DFT (r2SCAN) run on MgBa3Te2O9 [P-3m1] finished: lightness (L*) = 32, CIE a* = 9, yellowness (b*) = -8, C* value in CIELAB color space = 12
r2SCAN+rVV10 run on CsKSnSeS2 [C2/m] finished: absolute value of eQV_zz/h at the potassium nucleus = 0.864 MHz, highest K NQR frequency = 0.445 MHz, Vzz at the Sn nucleus = -13.6 ×10²¹ V/m², asymmetry parameter of the electric field gradient at Sn = 0.95, Vzz at the Se nucleus = 38.6 ×10²¹ V/m², asymmetry parameter of the electric field gradient at Se = 0.11
r2SCAN+U+rVV10 run on SnMnKCl5 [C2/c] finished: minimum manganese–chlorine bond distance d_min = 2.36 angstrom, minimum tin–chlorine bond distance d_min = 2.73 angstrom, minimum potassium–chlorine bond distance d_min = 3.05 angstrom
DFT (r2SCAN) run on HgSrF4 [P4/mmm] finished: in-plane (ab) electron effective mass = 0.51 m₀, electron effective mass along [001] = 0.61 m₀
DFT (r2SCAN) run on Ni2Sc6As [Immm] finished: mean atoms-in-molecules (AIM) charge on Sc = 1.12 e, mean atoms-in-molecules (AIM) charge on Ni = -2.28 e, mean atoms-in-molecules (AIM) charge on As = -2.17 e
r2SCAN+U shifted to the HSE06 gap run on FeZnBaF7 [P21/c] finished: refractive index n (λ → ∞) = 1.56, high-frequency dielectric constant = 2.42, n at 589 nm = 1.57, optical birefringence (λ → ∞) = 0.016, optical anisotropy Δn (589 nm) = 0.017, Abbe number Vd = 59
r2SCAN+rVV10 run on BaAt3 [P21/m] finished: plasma frequency ωp = 3.58 eV, root-mean-square Fermi velocity = 14.0 ×10⁵ m/s, ρλ = 53.4 ×10⁻¹⁶ Ω m², lowest Drude plasma frequency = 0.07 eV, highest plasma frequency ωp in any direction = 6.21 eV, ρ × λ (best axis) = 17.8 ×10⁻¹⁶ Ω m²
r2SCAN+U run on TaFeLaCaO6 [Pc] finished: bulk modulus B0 = 157 GPa